* Se (Pm-3m), (111) surface, 16.1 Å film: DFT-HSE06 calculated band gap 0.00 eV [experimental value: bulk Se (hexagonal, P3121): band gap = 1.77 eV]
* KH8N3 (C2221), neutral K vacancy, 48-atom cell: DFT (LDA) calculated widest band gap in the vicinity of the Fermi level 2.589 eV, calculated E_gap (HOMO-LUMO) 0.000 eV
* CoMn₂Ni₅ (P4/mmm), neutral manganese monovacancy (V(Mn)) (next to 4 Co and 8 Ni), 32-atom cell: PBEsol+DMFT largest persistent d-electron local moment in the paramagnet 3.507 μ_B, maximum equal-time d-shell moment 3.673 μ_B
* AgY₄Zn (P4/mmm): WC mean density of states in a window of roughly ±0.2 eV centred on EF 1.409 states/eV per atom